formula, space group, case, functional, remark, result
4H-SiC, P63mc, "Si on C's site next to interstitial H, on the hexagonal site of C, net spin 0 μB at charge +1 and 1 μB at charge 0, in a metastable form at charge +1", DD-r2SCAN, "one charge is never the lowest (negative U); one vibration describes it poorly; such barriers missed their lab check, and real ones can be far lower", "classical h⁺ capture barrier (CCD curve crossing, q_initial = 0) 1.50 eV"
hafnon (HfSiO4), -, "pair made of a substitutional F impurity at the O site and the Hf vacancy (FO–VHf), net charge -1 e", r2SCAN, such values missed their lab check, "initial-state O 1s core-level binding-energy shift relative to the perfect crystal (single atom 2.4 Å from the defect center, lower value of the 2 inequivalent sites at that distance) -1.12 eV; initial-state ΔE_B(O 1s) w.r.t. perfect crystal (one atom at r = 2.4 Å from defect center, higher-valued of 2 site types at this r) -1.03 eV; O 1s BE shift vs. the defect-free crystal in the initial-state approximation (single atom 2.5 Å from the defect centre, 3rd highest in value of 3 environments at this distance) -1.75 eV; initial-state O 1s core-level shift (ΔBE) from pristine bulk for one atom in the shell 2.5 Å from the defect center, ranked 2nd of the shell's 3 site classes by decreasing value -1.55 eV; initial-state O 1s BE shift vs. pristine bulk (one atom at 2.5 Å from the defect center, highest-valued of 3 distinct environments there) 1.82 eV; initial-state ΔBE(Si 2p) vs. defect-free crystal (single atom at r = 2.6 Å from defect center) 0.35 eV"